DFT results

formula  symmetry  case  functional  remark  result
bare W(110)  -  F atom (bonded to 3 W of the surface; one of 2 alike) of reacted NF3 (split into N (on W) and 3 × F (on W)), coverage 0.88 per nm²  r²SCAN on r²SCAN+rVV10 geometries  other products may be lower  ground-state Bader charge of F -0.73 e; Bader atomic charge q(F) in the core-hole final state, hole charge counted -0.08 e; number of electrons gained by the adsorbate on core-hole formation from Bader analysis, which overestimates the charge transfer 0.41
HfCp(NMe2)3 adsorbed on a free sheet of graphene  -  coverage 0.77 per nm², intact  rev-vdW-DF2//r²SCAN+rVV10  not checked against measurements  E_ads (negative for stable adsorption) -0.64 eV
monoclinic hafnium oxide  No. 14  N at the O position, on the O site with 3 Hf neighbours at a mean 2.08 Å, net spin 1 μB at charge +6 and 0 μB at charge +5, in a metastable form at charge +5  HISS  it has rearranged away from the named sites; an unsure charge correction  total mass-weighted distortion ΔQ (+6/+5) 3.64 amu^½ Å; largest shift in atomic position between the relaxed +6 and +5 charge states 0.42 Å
the gas-phase ion-pair formation e⁻ + ZnMe(O2CH) → Zn(O2CH)⁻ (rearranged) + CH3⁺ + e⁻  -  -  PBE0-D3(BJ)//ωB97X-D3(BJ)  not checked against measurements  0 K thermochemical limit for the reaction 11.12 eV
interstitial H in the subsurface of Al-terminated Al3Ti(110)  -  1.4 H atoms/nm², most stable site 2.15 to 4.3 Å deep  BEEF-vdW on rescaled rev-vdW-DF2 geometries  the same calculation in rev-vdW-DF2 missed its lab check on pure metals  E_abs(H) vs. ½ H2(g) (exothermic if < 0) 0.28 eV; energy relative to adsorbed H 0.28 eV
gaseous Si(O)H  -  name: hydridooxosilicon  ωB97M-V without VV10//ωB97X-D3(BJ)  -  μ 3.48 D
transition state of the gas-phase silylation Rh(C2H4)2Cp + SiH4 → Rh(C2H4)2(SiH3) + CpH  -  singlet path, step 1 of 2  ωB97X-D3(BJ)  -  H-C bond distance (bond that forms during the reaction) 2.69 Å; H–C Mayer BO (bond made in the reaction) 0.00
clean wurtzite ZnO(10-10)  -  surface Zn atom (bonded to 3 O, and to O of the adsorbate; 0.1 Å below the adsorbate-free surface's top heavy atom) beside the adsorbed product of the step MoO2Cl2 → MoO2Cl* + Cl*, coverage 0.75 per nm²  r²SCAN+rVV10  the product may have lower forms  minimum Zn–O bond length 1.85 Å; d_max(Zn–O) 2.04 Å; Zn(surface)-O(adsorbate) bond distance 1.99 Å
adlayer of atomic Si on Si-terminated PtSi(011) (axes b < a < c)  -  1.58 nm² cell  optB88-vdW//rev-vdW-DF2  not checked against measurements  adlayer formation energy per adsorbate at 0.6/nm², with gaseous SiH4 and H2 as reference states 0.16 eV; adlayer formation energy per adsorbate at 10.1/nm², with gaseous SiH4 and H2 as reference states -0.08 eV; adlayer formation energy per adsorbate at 12.7/nm², with gaseous SiH4 and H2 as reference states -0.03 eV; adlayer formation energy per adsorbate at 15.8/nm², with gaseous SiH4 and H2 as reference states 0.02 eV
W cluster with 6 atoms on Cu(111)  -  lowest heaped or upright form  r²SCAN+rVV10  -  shortest intracluster W–W distance 2.43 Å; min. distance to a surface copper atom 2.51 Å; total Bader charge of the cluster 1.15 e; cluster net spin magnetic moment from Hirshfeld analysis 0.0 μB; cluster/support interaction energy with the isolated cluster kept at its adsorbed geometry (positive for attraction) 12.78 eV
PtAl2  Fm-3m  stoichiometric crystal  r²SCAN + transition-state theory with r²SCAN vibrations  this method missed its lab check on diffusion in compounds; a lower path may exist  Ea(Df.u., 300 °C) for net transport of whole formula units, non-tracer 3.08 eV; log10 of the mass-transport (not tracer) diffusion coefficient of whole formula units in cm²/s at 100 °C -42.8; log10 of the mass-transport (not tracer) diffusion coefficient of whole formula units in cm²/s at 300 °C -28.2; log10 of the mass-transport (not tracer) diffusion coefficient of whole formula units in cm²/s at 400 °C -24.2; D0 for net transport of whole formula units (not tracer) 0.07 cm²/s; activation volume ΔV* of the net-transport diffusion coefficient of complete formula units (not a tracer coefficient) -0.23 atomic volumes
amorphous indium gallium zinc oxide with an atomic ratio of In:Ga:Zn = 5:1:3  -  O atom (neighbours Ga at 1.85 Å (which has 4 O), Zn at 1.97 Å (4 O), In at 2.11 Å (5 O), Zn at 2.46 Å (3 O); 3.19 Å from the defect) at an O vacancy (charge 0; the missing O was bonded to 2 In and 2 Zn; nearest metals Zn at 1.7 Å, Zn at 1.8 Å, In at 2.4 Å, In at 2.7 Å and Zn at 2.7 Å), 1 eV broadening, energy scale calibrated to ZnO's measured peak  r²SCAN with half a core hole  such values missed their lab check; a learned potential made the glass  O K-edge absorption threshold (taken at a cross-section of 0.25 Mb) 531.61 eV; O K-edge XAS centroid (528–548 eV) 538.61 eV; O K-edge NEXAFS peak energy (sole peak) 535.1 eV
3C-SiC  F-43m  Ni on Si's site, net spin 2 μB at charge 0 and 3 μB at charge -1  HISS  such barriers missed their lab check, and real ones can be far lower  classical electron trapping barrier from configuration-coordinate potential energy curves, defect charge 0 before capture 1.65 eV; Marcus barrier for electron capture in charge state 0 1.67 eV; Marcus barrier for valence-band hole capture by the -1 charge state 0.55 eV
amorphous Si3N4 with 4.3 NH2 and 4.3 NH per nm²  -  Cl atom (bonded to Cl; accepting an H bond from N) of intact adsorbed Cl2, coverage 0.86 per nm²  PBEsol ΔSCF on r²SCAN+rVV10 geometries  its lab check passed, but had no case like this; one small patch, and a learned potential made the glass; the surface is metastable, as it has a lower form; less sure, as electrons probably drifted into a level that the hole pulls down  Cl 2p3/2 BE (vs. E_vac of the adsorbate-free surface, one-point calibration to experiment) 202.16 eV
dissociative electron attachment to gas-phase W(PF3)2 forming PF3⁻ and W(PF3)  -  -  r²SCAN-D4//ωB97X-D3(BJ)  not checked against measurements; a ground state's spin is unsure  0 K thermochemical limit for the reaction 1.98 eV
the reaction AlH2(acac)* → AlH(acac)* + H* on Al-terminated RuAl(100)  -  acac: acetylacetonate  rev-vdW-DF2  this method puts whole depositions too far uphill  ΔE_rxn (species adsorbed separately) 0.27 eV